Simulation summary

| formula | space group | system | method | remark | E_f [eV] |
|---|---|---|---|---|---|
| Ta-Ir-Ga compound TaIr2Ga | P4/mmm, tetragonal | H_i⁰ defect, 32-atom supercell, elemental reference states | GGA-PBEsol | - | 0.02 |
| Ba2La4As3N2 | I4/mmm, tetragonal | V_La⁰ defect, 33-atom supercell, elemental reference states | PET-OMAD-S (machine-learned potential) | - | 1.73 |
| Sr2Mg2SiGe | P4mm, tetragonal | Mg_Ge⁰ defect, 24-atom supercell, elemental reference states | HSE | doubtful: it includes the strain energy of another functional's geometry | 2.80 |
| barium platinum bismuth oxide (BaPtBiO6) | P312, trigonal | V_O⁰ defect, 27-atom supercell, elemental reference states | HSE | doubtful: it includes the strain energy of another functional's geometry | -0.41 |
| tantalum niobium molybdenum carbide (TaNbMo2C2) | P3m1, trigonal | V_C⁰ defect (next to 3 Mo and 3 Ta), 24-atom supercell, elemental reference states | r2SCAN+SOC | - | 2.57 |
| ZnInNO | Pmc2_1, orthorhombic | V_In⁰ defect, 32-atom supercell, elemental reference states | r2SCAN+D3(BJ) | - | 5.89 |
| ZrMoSeTe3 | P3m1, trigonal | Mo_Zr⁰ defect, 24-atom supercell, elemental reference states | r²SCAN | doubtful: it includes the strain energy of another functional's geometry | 2.50 |
| hafnium tin oxide (HfSn3O8) | Immm, orthorhombic | V_O⁰ defect (site 1 of 3), 24-atom supercell, elemental reference states | DFT-LDA | doubtful: it includes the strain energy of another functional's geometry | 4.75 |
| titanium vanadium silicide (Ti9VSi6) | P312, trigonal | v_Ti⁰ defect (site 3 of 4), 32-atom supercell, elemental reference states | HSE | doubtful: it includes the strain energy of another functional's geometry | 3.79 |
| Ca3Ir4Ge4 | I-43m | neutral Ge-on-Ir antisite, 33-atom cell, from the pure elements | r2SCAN+SOC | doubtful: it includes the strain energy of another functional's geometry | 1.65 |
| Ga3Al2N4P | Cm, monoclinic | V_Ga⁰ defect (site 3 of 3), 30-atom supercell, elemental reference states | GGA-PBEsol | - | 2.42 |
| CsAgPSe3 | P21/c | neutral Se vacancy (site 2 of 3), 24-atom cell, from the pure elements | LAK | doubtful: it includes the strain energy of another functional's geometry | 0.99 |